Calculated properties

## Ca15CoS16 [I4/mmm]
r²SCAN results
compression modulus: 63 GPa

## Au4 Sc1 [I4/m]
r²SCAN results
compression modulus: 144 GPa